Calculated properties

Task: estimate the HSE06 hybrid DFT result for BaMgO2(100) in P4/nmm (t_film = 9.8 Å).
Answer: CBM depth below vacuum 1.08 eV

Q: What does MS2 give for Rb2BaSn2Se4(100) in C2/m (t_film = 8.1 Å)?
A: The ionization energy is 4.92 eV.

Q: What does HSE06 hybrid DFT give for Ca2Ni3O8 in C2/m?
A: The calculated VBM–CBM gap is 2.53 eV.

Q: What does PET-OMat-S (machine-learned potential) give for La5As4S in I4/mmm?
A: The formation energy from the elements is -1.70 eV per atom.

Q: What does DFT (PBEsol) give for Mg2Y3(101) in P4/mmm (t_film = 10.9 Å)?
A: The surface energy is 1.06 J/m².

Q: What does r2SCAN meta-GGA give for NbVW2O10 in C2 (remark: doubtful: the cell and its end members may not have kept one structure)?
A: The alloy formation enthalpy from the C2/c parent compounds NbWO5 and VWO5 is -7.115 meV per atom.

Q: What does vdW-DF-cx give for Cr2Rh3Pt4(001) in C2/m (t_film = 15.3 Å) (remark: not the ground state)?
A: The DOS within ~0.2 eV of E_F is 1.479 states/eV per atom, the DOS spin polarization near E_F is 23.03 % and the largest single-site spin moment (m_max) is 2.470 μB.

Task: estimate the HSE06 hybrid DFT result for LaCoNi in P-6m2.
Answer: DOS within ~0.4 eV of E_F 0.431 states/eV per atom

Task: estimate the r2SCAN meta-GGA result for the (100) surface of HfWO4 in P4/nmm (3.5 Å film) (remark: doubtful: the cells may differ in a second way, such as a distortion that only some of them made, so their differences needn't come from the stated change).
Answer: ionization energy 3.87 eV

Task: estimate the HSE06 hybrid DFT result for Mg2HgSe2Te in Cmc21 (remark: doubtful: it includes the strain energy of another functional's geometry).
Answer: formation energy from the elements -0.96 eV per atom

Task: estimate the r2SCAN meta-GGA result for neutral H in an interstitial position (H_{i}) in Ba2Sr3Ga5Sn in P-6m2 (simulation box of 33 atoms).
Answer: DOS within ~0.4 eV of E_F 0.291 states/eV per atom

Task: estimate the N12 result for TiTaW2(110) in F-43m (t_film = 6.7 Å).
Answer: vacuum work function 4.44 eV